Simulation summary

* BiSe₂O₅(OH) bilayer: r²SCAN+rVV10 work of adhesion (W_ad) 0.319 J m-2, shear-mode force constant per unit area 35.0 GPa/nm, interlayer gap between outermost atomic planes 1.930 angstrom
* film of cubic PtSn₂(111) on orthorhombic Bi₂TeO₆(010): r²SCAN+rVV10 (remark: this method failed a lab check: work of separation) ideal work of separation (W_sep) 1.18 J m-2